Calculated properties

AlFeCa<sub>3</sub>Si<sub>3</sub>O<sub>12</sub> (No. 206) was studied in r2SCAN+U (on a learned potential's structures, which DFT didn't relax again where its forces were small, with any size correction from that potential's own relaxations), where its migration barrier for O by vacancies in all three directions equals 1.34 eV.

Within r2SCAN+D4, GaAlIr2Te8 (P2) is found to have a bulk modulus of 54 GPa.

Within hybrid DFT (HSE06), YRbO<sub>2</sub> (No. 166) is found to have a theoretical band gap of 5.16 eV.

Mo<sub>3</sub>O<sub>2</sub>S<sub>4</sub> (No. 8) was studied in DFT (r2SCAN), where its magnetic moment equals 0.00 μB per atom.

beryllium monoxide(0001) (No. 194) was studied in r2SCAN+rVV10, where its surface energy equals 0.28 J/m².

Within r2SCAN+rVV10, Pt<sub>2</sub>CsTe<sub>3</sub>(1 0 2) (No. 59) is found to have a surface energy of 0.31 J/m².

Within DFT (r2SCAN), Zr<sub>2</sub>ScKO<sub>2</sub>N<sub>2</sub> (No. 160) is found to have a density of 5.24 g/cm³, an energy above competing phases of 49 meV/atom, a cohesive energy of 6.38 eV/atom and a states at Fermi level of 0.17 per eV per atom.

Within DFT (r2SCAN), Fe<sub>3</sub>Mn<sub>2</sub>(1 1 -3) (No. 15) is found to have a surface energy of 1.85 J/m².

Ta<sub>2</sub>Ba<sub>3</sub>O<sub>7</sub> (No. 139) was studied in DFT (r2SCAN), where its magnetic moment equals 0.00 μB per atom.

tetragonal silver monoiodide was studied in HSE06+D3, where its theoretical least direct gap equals 2.27 eV, its theoretical band gap with spin-orbit coupling equals 1.94 eV, its density equals 6.65 g/cm³ and its energy above competing phases equals 13 meV/atom. Experiment gives AgI (iodyrite, P63mc) a density of 5.68 g/cm³. Experiment gives AgI (phase not stated) a band gap of 2.8 eV (298 K). Experiment gives AgI (wurtzite, P63mc) a band gap of 2.8 eV (300 K).

Cu<sub>4</sub>Pd<sub>10</sub>Ta (No. 87) was studied in DFT (r2SCAN), where its density equals 11.69 g/cm³, its energy above competing phases equals 9 meV/atom, its cohesive energy equals 4.54 eV/atom and its states at Fermi level equals 0.36 per eV per atom.

Within DFT (r2SCAN), ZrHf<sub>3</sub>O<sub>8</sub> (No. 121) is found to have a formation energy of -3.74 eV per atom.